{"compound": "tetragonal Cs2PdF4", "space_group": "I4/mmm", "method": "r2SCAN+rVV10", "density [g/cm³]": 4.48, "energy above competing phases [meV/atom]": 11, "cohesive energy [eV/atom]": 3.76}
{"compound": "Ti contact to GaAs(110) with 3 monolayers of interfacial ZnSe", "method": "LDA", "electron barrier [eV]": 1.09, "work of separation [J/m²]": 1.22}